DFT results

crystal & theory & shortest C–Rh bond length between adsorbate and surface [angstrom] & max. C-C bond length (adsorbate) [angstrom] \\
\hline
MeCp adsorbed on Rh(211) & rev-vdW-DF2 & 2.17 & 1.50 \\